{"compound": "MoZrHf2C4(010)", "space_group": "#12", "system": "8.1 Å slab", "method": "PBEsol", "remark": "doubtful: it includes the strain energy of another functional's geometry", "surface energy γ [J m⁻²]": 3.3}
{"compound": "Ga2NP(100)", "space_group": "#31", "system": "7.0 Å slab", "method": "MACE-MPA-0 (machine-learned potential)", "surface energy γ [J m⁻²]": 0.5}
{"compound": "ordered Zr0.5Ti0.5PtSi(100)", "space_group": "#31", "system": "7.7 Å slab", "method": "PET-OMat-S (machine-learned potential)", "surface energy γ [J m⁻²]": 2.1}
{"compound": "Al3Co2(100)", "space_group": "#12", "system": "14.8 Å slab", "method": "PET-OMat-S (machine-learned potential)", "remark": "doubtful: the cells may differ in a second way, such as a distortion that only some of them made, so their differences needn't come from the stated change", "surface energy γ [J m⁻²]": 0.8}
{"compound": "FeSbAs(100)", "space_group": "#31", "system": "6.0 Å slab", "method": "MACE-MPA-0 (machine-learned potential)", "surface energy γ [J m⁻²]": 1.1}
{"compound": "wurtzite MgO(11-20)", "system": "9.9 Å slab", "method": "PBEsol", "surface energy γ [J m⁻²]": 1.5, "expt.": "MgO (Fm-3m): surface energy = 1.2 J/m² (298 K)"}
{"compound": "CdIn2Se4", "space_group": "I-42m", "system": "(101) surface, 5.3 Å film", "method": "PBEsol", "remark": "doubtful: it includes the strain energy of another functional's geometry", "surface energy γ [J m⁻²]": 0.5}
{"compound": "M'-type TaLuO4(010)", "system": "5.4 Å slab", "method": "PBE", "remark": "doubtful: it includes the strain energy of another functional's geometry", "surface energy γ [J m⁻²]": 0.5}